At the HSE06+D3(BJ)//r²SCAN+rVV10 level, Ru_2 on Si(111):CH3, one CH3 per outermost Si atom (unreacted with the surface) (remark: the same calculation in r2SCAN+rVV10 missed its lab check; may include a change of the surface itself; a much lower form may have been missed; rests on an intact structure that is metastable against reacting with the surface; the flat form isn't level) shows an energy of the heaped or upright form less the flat-lying form of -0.08 eV.
At the HSE06+D3(BJ)//r²SCAN+rVV10 level, Ir ad-cluster of 6 atoms on a freestanding MoS2 sheet one layer thick, lacking one in 16 of its top S atoms (unreacted with the surface) (remark: the same calculation in r2SCAN+rVV10 missed its lab check; the flat form isn't level) shows an energy of the heaped or upright form less the flat-lying form of -1.11 eV.
According to PBEsol, a 5-atom Ti cluster on bare TiN(111), ending in Ti (unreacted with the surface) (remark: the same calculation in r2SCAN+rVV10 missed its lab check; includes a change of the slab's own moment; the slab's magnetism may be an artefact) has an energy of the heaped or upright form less the flat-lying form of 1.35 eV.
According to PBEsol, a supported Mo_6 cluster on bare m-HfO2(-111) (unreacted with the surface) (remark: the same calculation in r2SCAN+rVV10 missed its lab check) has an energy of the heaped or upright form less the flat-lying form of -1.66 eV.